Simulation summary

formula  space group  system  theory  remark  substitutional energy [eV]
tetragonal Ga3InP2Sb2  P-4m2, no. 115  gallium-site silicon (next to 4 Sb), 1 out of 12  SevenNet-0 (machine-learned potential)  -  0.74
TiAg2Cu3Al4  Cm  Cd substituting for Ag (13-fold site), 1 in 6  HSE  -  0.30
trigonal GST147  -  antimony-site cadmium (site 1 of 2), 1 out of 16  r2SCAN+SOC  doubtful: it includes the strain energy of another functional's geometry  -0.47
YSc4CuS8  R3m  As substituting for S (next to 1 Cu and 3 Sc), 1 in 16  r2SCAN+D3(BJ)-ATM  -  2.94
tetragonal intermetallic NbPd3Zn2  P4/mmm, no. 123  niobium-site molybdenum, 1 out of 4  PET-OMAD-S (machine-learned potential)  -  0.63
SrB4O7  Pmn21  Ge substituting for B (site 2 of 2), 1 in 16  WC  doubtful: it includes the strain energy of another functional's geometry  6.24
Ba3Hf2ZrO9  P-3m1  Nb substituting for Hf, 1 in 6  r²SCAN  -  3.21
cubic intermetallic ZrPdNiSn  F-43m, no. 216  zirconium-site hafnium, 1 out of 8  HSE  doubtful: it includes the strain energy of another functional's geometry  0.14
trigonal AsGaIn2P2  P-3m1, no. 164  arsenic-site tin, 1 out of 4  PET-OMat-S (machine-learned potential)  -  0.19
monoclinic zirconium tantalum carbide Zr3Ta4C7  Cm, no. 8  zirconium-site hafnium (site 2 of 3), 1 out of 9  MACE-MPA-0 (machine-learned potential)  -  -0.33
cubic tin(IV) oxide  Pa-3, no. 205  tin-site calcium, 1 out of 16  r²SCAN  -  1.51
tetragonal copper cadmium germanium selenide  -  germanium-site rhodium, 1 out of 4  r2SCAN+SOC  -  1.15
In6PAs5  R3  Ge substituting for As (site 2 of 3), 1 in 20  r²SCAN  doubtful  1.50
orthorhombic Cs2LiO4P  Cmc21, no. 36  lithium-site platinum, 1 out of 4  r²SCAN  -  5.80
trigonal GeS3Se3Sn2  P3m1, no. 156  selenium-site chlorine (site 2 of 3), 1 out of 12  SevenNet-l3i5+D3(BJ) (machine-learned potential)  -  -1.14
Rh4ZnGe2  P4/mmm  Li substituting for Zn, 1 in 4  BEEF-vdW  doubtful: it includes the strain energy of another functional's geometry  -0.46